First-principles data

MgCdSe₂ (I4̄2d, no. 122); G₀W₀@r²SCAN, before the exciton; calculated fundamental gap from G0W0 without electron–hole interaction: 3.08 eV